Computed values

[r2SCAN] cubic Li2PtSn intermetallic in F-43m, #216, (111) slab (remark: on the second side of (111), nearest to Pt): kinetic barrier to dissociative adsorption of H2 gas with the r2SCAN meta-GGA = 0.21 eV, H2 dissociation TS energy (r2SCAN) = 0.21 eV
[r2SCAN] tetragonal platinum zinc telluride (Pt8Zn6Te) in P4/mmm, #123, (001) slab (remark: on (001), next to Pt): kinetic barrier to dissociative adsorption of H2 gas with the r2SCAN meta-GGA = 0.52 eV, H2 dissociation TS energy (r2SCAN) = 0.52 eV, E_ads(dissociated H2, adjacent fragments, r2SCAN) = -0.49 eV
[r2SCAN] tetragonal Th2GeSe in I41/amd, #141, (100) slab (remark: on (100), next to Ge and Th): kinetic barrier to dissociative adsorption of H2 gas with the r2SCAN meta-GGA = 0.44 eV, r2SCAN activation energy for dissociation of adsorbed H2 = 0.66 eV, H2 dissociation TS energy (r2SCAN) = 0.44 eV
[r2SCAN] tetragonal AcRhAsO in P4/nmm, #129, (102) slab (remark: on (102), next to Rh): kinetic barrier to dissociative adsorption of H2 gas with the r2SCAN meta-GGA = 0.16 eV, r2SCAN activation energy for dissociation of adsorbed H2 = 0.26 eV, H2 dissociation TS energy (r2SCAN) = 0.16 eV, E_ads(dissociated H2, adjacent fragments, r2SCAN) = 0.13 eV